Simulation summary

Fe₃Co₅Ni₂ (Cm, no. 8) | PBEsol | a 15.20 Å | length of lattice vector b 2.453 Å | unit cell dimension c 5.886 Å
LaRu4B4 (P42/n), Ca substituting for La, 1 in 4 | r2SCAN | a 7.529 Å | unit cell dimension c 3.997 Å | ⟨d⟩ from the doped site to its 16 NNs 3.055 Å | change in cell volume per atom -0.671 %